rev-vdW-DF2 run on elementary step HCOOH* → HCO* + OH* over Ru(0001) in the presence of 4.9 preadsorbed C2H5 species per nm², 1.02 nm² cell (remark: this method missed its lab check on clean surfaces' barriers; the layer has a lower arrangement that the search missed; the search may have missed a lower arrangement of the layer; any barrier to entering the layer is left out) finished: transition-state energy referenced to the vapor-phase reactant = -0.39 eV
optB88-vdW//rev-vdW-DF2 run on reaction MoH2Cp2* → MoH2(Cp)* + (Cp)* on Mo(110) (remark: the same calculation in rev-vdW-DF2 missed its lab check; it probably has a faster way to split) finished: transition-state energy referenced to the vapor-phase reactant = -4.15 eV
optB88-vdW//rev-vdW-DF2 run on CH3CH(CH3)OH* decomposition to CH3CH(CH3)O* and H* on the (111) face of rhodium carrying 1.9 acetylacetonate groups per square nanometer, 1.57 nm² cell, acac: acetylacetonate (remark: the same calculation in rev-vdW-DF2 missed its lab check on clean surfaces' barriers; the barrier may be too high, as the path starts above the reactants' lowest state; any barrier to entering the layer is left out) finished: transition-state energy referenced to the vapor-phase reactant = -0.08 eV
RPBE//rev-vdW-DF2 run on reaction Ir(MeCp)(chd)* → Ir(MeCp)* + chd* on Ir(111) precovered with 5.6 NH per nm², 1.61 nm² cell, chd: 1,3-cyclohexadiene (remark: the layer has a lower arrangement that the search missed; the search may have missed a lower arrangement of the layer; a lower path, on which other bonds change too, may exist; DFT didn't follow the whole path) finished: transition-state energy referenced to the vapor-phase reactant = 2.69 eV